HSE06 on r2SCAN geometries gives an O atom (bonded to 1 In, 2 Ga and 1 Zn; 3.05 Å from the defect) at interstitial H (charge -1; as H on metal; nearest metals Zn at 1.6 Å, Zn at 2.0 Å, Zn at 2.6 Å, Ga at 3.1 Å and Ga at 3.2 Å) in low-density amorphous structure of InGaZnO4 at 5.53 grams per cubic centimetre (remark: such values missed their lab check; a learned potential made the glass; usually not the lowest form at this charge; the sign means little, as η is near 1) a ¹⁷O quadrupolar coupling constant C_Q of 3.52 MHz.